At the DFT (r2SCAN) level, Mg2VPd9 in P4/mmm shows an average Bader volume of Mg of 5.4 Å³, an average Bader volume of V of 9.9 Å³ and an average Bader volume of Pd of 17.6 Å³.
At the DFT (r2SCAN) level, hexagonal Ir3Rh3V2 in P-6m2 shows an average Bader volume of V of 8.7 Å³, an average Bader volume of Rh of 14.4 Å³ and an average Bader volume of Ir of 16.1 Å³.
At the DFT (r2SCAN) level, orthorhombic Zr4C2P in Cmcm shows an average Bader volume of Zr of 14.2 Å³, an average Bader volume of C of 15.2 Å³ and an average Bader volume of P of 23.7 Å³.
At the DFT (r2SCAN) level, monoclinic Al2RuLa8 in C2/m shows an average Bader volume of La of 28.8 Å³, an average Bader volume of Ru of 31.6 Å³ and an average Bader volume of Al of 36.1 Å³.
According to DFT (r2SCAN), tetragonal AlIr3V2 in P4/mmm has an average Bader volume of V of 9.1 Å³, an average Bader volume of Ir of 19.9 Å³ and an average Bader volume of Al of 4.2 Å³.
According to DFT (r2SCAN), orthorhombic MnVAs in Pnma has an average Bader volume of V of 11.5 Å³, an average Bader volume of Mn of 12.1 Å³ and an average Bader volume of As of 20.3 Å³.
At the r2SCAN+rVV10 level, Ba2OTe in P4/nmm shows an average Bader volume of Ba of 27.5 Å³, an average Bader volume of O of 16.3 Å³ and an average Bader volume of Te of 55.5 Å³.
According to DFT (r2SCAN), monoclinic GaAu2Cu2 in C2/c has an average Bader volume of Cu of 11.6 Å³, an average Bader volume of Au of 18.9 Å³ and an average Bader volume of Ga of 12.2 Å³.